Computed values

r2SCAN+rVV10 gives a film of Bi2Ir2O7(111) on Cu2CdSiS4(010) a shortest nearest-neighbour distance across the interface of 2.02 Å and an interface dipole (ID) of -0.372 eV. r²SCAN predicts that Ca3Lu4O9 (R32) has a cell volume per atom of 14.4 Å³ per atom. r2SCAN+rVV10 predicts that a film of BaMg2P2(10-11) on BeAl2O4(100) has a work of separation per unit area of 1.66 J m-2, a shortest nearest-neighbour distance across the interface of 1.97 Å and an interface dipole (ID) of -0.365 eV. r2SCAN+rVV10 gives α-cristobalite-structured SiO2(101) with a Fe(110) overlayer an interlayer distance at the interface of 2.33 Å. RPBE gives Fe5Ir3 (Cmmm, orthorhombic) (compare: elements) a V_RPBE of 13.63 Å³ per atom, a RPBE formation energy of -0.040 eV per atom and a largest magnetic moment on any atom in GGA-RPBE of 3.07 μ_B. r2SCAN+rVV10 gives a TiN(110) contact to 1L-α-In2Se3 (tetrahedral In down) (remark: the sheet didn't stay whole) an unrelaxed interfacial cleavage energy of 2.75 J m-2, an equilibrium interlayer distance deq of 2.35 Å, a WF of the contact of 3.06 eV and a vacuum level with the sheet relative to that without it of 2.11 eV. r2SCAN+rVV10 gives C-ended WC(0001) with an AgMg(110) overlayer an interface separation energy of 3.83 J m-2, a W_adh (upper limit 2 × metal surface energy) of 2.18 J m-2, an equilibrium contact angle of 0 ° and an interlayer distance at the interface of 1.59 Å. r2SCAN+rVV10 gives a film of BiPO4(10-10) on t-ZrO2(101) a shortest nearest-neighbour distance across the interface of 2.03 Å. HSE06 predicts that LaN3Ta (P2_1/c, monoclinic) has a theoretical E_gap of 1.43 eV. r2SCAN+rVV10 predicts that Fm-3m Ag(111) on P212121 ZnO2H2(001) has a shortest nearest-neighbour distance across the interface of 2.24 Å and an interface dipole (ID) of -0.992 eV. r2SCAN+rVV10 with HSE06 band edges predicts that P63mc CdS(10-10) on C2/m CuNbO3(110) has a valence band lineup (CdS measured from CuNbO3) of -0.0903 eV and a conduction band lineup (CdS measured from CuNbO3) of -0.140 eV. r2SCAN+rVV10 with HSE06 band edges predicts that ZnGa2Te4(100)/PbS(100) has a valence band lineup (ZnGa2Te4 measured from PbS) of -1.29 eV and a conduction band lineup (ZnGa2Te4 measured from PbS) of -0.195 eV.